Compound; System; Method; Remark; Result
NH2/H-terminated Si(100)-(2×1) (one of each per dimer, all NH2 on the same side of the dimer row); Si atom (bonded to 4 F, and to N of the surface) of intact adsorbed SiF4, coverage 0.85 per nm²; HSE06 ΔSCF on r2SCAN+rVV10 geometries; not checked against measurements; core-level Si 2p3/2 binding-energy shift (relative to Si bonded to 4 F in gaseous SiF4) -3.62 eV
amorphous Ta2O5 with 4.7 OH per nm²; "Si atom (in ClH2Si; bonded to 2 H and Cl, and to O of the surface) of reacted SiH2Cl2 (split into ClH2Si (on O) and Cl (on Ta)), coverage 0.79 per nm²"; HSE06 ΔSCF on r2SCAN+rVV10 geometries; "not checked against measurements; one small patch, and a learned potential made the glass; the surface is metastable, as it has a lower form; other products may be lower"; core-level Si 2p3/2 binding-energy shift (relative to Si bonded to 2 H and 2 Cl in gaseous SiH2Cl2) -2.10 eV
hydroxylated monoclinic ZrO2(-111), with 4.5 bridging OH per nm²; Si atom (bonded to 3 H and Si, and to 2 O of the surface) of intact adsorbed Si2H6, coverage 0.75 per nm²; HSE06 ΔSCF on r2SCAN+rVV10 geometries; "not checked against measurements; a bond of the surface opens"; core-level Si 2p3/2 binding-energy shift (relative to Si bonded to 3 H and Si in gaseous Si2H6) -1.55 eV
bare W(110) surface; "Si atom (in ClSi; bonded to Cl, and to 4 W of the surface) of reacted SiCl2 (split into ClSi (on W) and Cl (on W)), coverage 0.88 per nm²"; r2SCAN ΔSCF on r2SCAN+rVV10 geometries; "not checked against measurements; other products may be lower"; "core-level Si 2p3/2 binding-energy shift (relative to Si bonded to 2 Cl in gaseous SiCl2, after adding the adsorbate-free surface's work function) -5.04 eV; initial-state part of the Si 2p3/2 shift (relative to Si bonded to 2 Cl in gaseous SiCl2, after adding the adsorbate-free surface's work function) -1.13 eV; final-state (screening) part of the Si 2p3/2 shift (relative to Si bonded to 2 Cl in gaseous SiCl2, after adding the adsorbate-free surface's work function) -3.91 eV"
Ge(100)-(2×1), with one OH and one H on each dimer, and every OH on the same side of the row; "Si atom (in HISi; bonded to H and I, and to 2 O of the surface) of reacted SiH2I2 (split into H3IO2Si (with H2O2 from the slab, with no bond to the surface), H (on Ge) and I (on Ge)), coverage 0.78 per nm²"; HSE06 ΔSCF on r2SCAN+rVV10 geometries; "not checked against measurements; other products may be lower"; core-level Si 2p3/2 binding-energy shift (relative to Si bonded to 2 H and 2 I in gaseous SiH2I2) -1.14 eV
hydroxylated (0001) surface of wurtzite ZnO with 5.6 bridging OH groups per nm²; "Si atom (in ClH2Si; bonded to 2 H and Cl, and to O of the surface) of reacted SiH2Cl2 (split into ClH2Si (on O) and Cl (on Zn)), coverage 0.92 per nm²"; r2SCAN ΔSCF on r2SCAN+rVV10 geometries; "not checked against measurements; the slab has an unscreened polarization field; other products may be lower"; "core-level Si 2p3/2 binding-energy shift (relative to Si bonded to 2 H and 2 Cl in gaseous SiH2Cl2) -3.85 eV; initial-state part of the Si 2p3/2 shift (relative to Si bonded to 2 H and 2 Cl in gaseous SiH2Cl2) -2.63 eV; final-state (screening) part of the Si 2p3/2 shift (relative to Si bonded to 2 H and 2 Cl in gaseous SiH2Cl2) -1.22 eV"
pristine (1-102) facet of α-phase Al2O3; "Si atom (in C3H9Si; bonded to 3 C, and to O of the surface) of reacted SiMe3Cl (split into C3H9Si (on O) and Cl (on Al)), coverage 0.82 per nm²"; HSE06 ΔSCF on r2SCAN+rVV10 geometries; "not checked against measurements; other products may be lower"; core-level Si 2p3/2 binding-energy shift (relative to Si bonded to 3 C and Cl in gaseous SiMe3Cl) -0.51 eV